DFT results

At the PBEsol level, Al₇CuN₁₆Ti₈ (P1̄) shows a density ρ of 5.00 g/cm^3, a ΔE vs. competing phases of 200 meV per atom and a density of states at the Fermi energy of 0.29 per eV per atom.
At the r2SCAN level, In₂O₆SnZn (Ibca) shows a density ρ of 6.83 g/cm^3, a ΔE vs. competing phases of 29 meV per atom and a cohesive energy (E_coh) of 4.41 eV atom⁻¹.
According to r2SCAN, MgPr₂Si₂ (P4/mbm) has a density ρ of 4.92 g/cm^3, a ΔE vs. competing phases of -52 meV per atom and a density of states at the Fermi energy of 0.37 per eV per atom.
According to r2SCAN, La₂MgRu₂ (C2/c) has a density ρ of 7.19 g/cm^3, a ΔE vs. competing phases of 27 meV per atom, a cohesive energy (E_coh) of 4.65 eV atom⁻¹ and a density of states at the Fermi energy of 0.24 per eV per atom.
According to r2SCAN, Pd2Ag2Al (I4/mmm) has a density ρ of 9.76 g/cm^3, a ΔE vs. competing phases of -1 meV per atom, a cohesive energy (E_coh) of 4.00 eV atom⁻¹ and a density of states at the Fermi energy of 0.23 per eV per atom.
According to LDA, B₃C₂Y₂ (Cmmm) has a density ρ of 4.82 g/cm^3, a ΔE vs. competing phases of 11 meV per atom and a density of states at the Fermi energy of 0.31 per eV per atom.
According to r²SCAN+rVV10, In₇Te₁₀ (R32) has a density ρ of 5.59 g/cm^3, a ΔE vs. competing phases of -2 meV per atom and a cohesive energy (E_coh) of 2.99 eV atom⁻¹.
According to r2SCAN, AgH₂Pt₂ (I4/mmm) has a density ρ of 15.14 g/cm^3, a ΔE vs. competing phases of 139 meV per atom, a cohesive energy (E_coh) of 3.67 eV atom⁻¹ and a density of states at the Fermi energy of 0.20 per eV per atom.
At the r2SCAN level, BeZr (Pm3̄m) shows a density ρ of 5.26 g/cm^3, a cohesive energy (E_coh) of 4.87 eV atom⁻¹ and a density of states at the Fermi energy of 0.152 per eV per atom.
At the r²SCAN+rVV10 level, CePt2In6Pb (I4/mmm) shows a density ρ of 10.09 g/cm^3, a ΔE vs. competing phases of 8 meV per atom, a cohesive energy (E_coh) of 4.13 eV atom⁻¹ and a density of states at the Fermi energy of 0.42 per eV per atom.
According to r2SCAN, CuLuSe₃Sr (Cmcm) has a density ρ of 6.54 g/cm^3, a ΔE vs. competing phases of -31 meV per atom and a cohesive energy (E_coh) of 4.68 eV atom⁻¹.
At the r²SCAN+rVV10 level, Y5AuTe4 (I4/m) shows a density ρ of 6.70 g/cm^3, a ΔE vs. competing phases of 21 meV per atom, a cohesive energy (E_coh) of 5.01 eV atom⁻¹ and a density of states at the Fermi energy of 0.28 per eV per atom.
According to r²SCAN+rVV10, Cu₂HgS₃SiTe (Cm) has a density ρ of 5.74 g/cm^3, a ΔE vs. competing phases of 85 meV per atom and a cohesive energy (E_coh) of 3.57 eV atom⁻¹.
According to r2SCAN, Hf₄N₂Si (Cmcm) has a density ρ of 12.45 g/cm^3, a ΔE vs. competing phases of 85 meV per atom, a cohesive energy (E_coh) of 7.02 eV atom⁻¹ and a density of states at the Fermi energy of 0.38 per eV per atom.
According to r2SCAN, Na₄O₅Te (P1̄) has a density ρ of 4.10 g/cm^3, a ΔE vs. competing phases of -80 meV per atom and a cohesive energy (E_coh) of 3.78 eV atom⁻¹.
At the r2SCAN level, Ba₂La₃Si₇ (Cmcm) shows a density ρ of 4.80 g/cm^3, a ΔE vs. competing phases of 67 meV per atom, a cohesive energy (E_coh) of 4.66 eV atom⁻¹ and a density of states at the Fermi energy of 0.61 per eV per atom.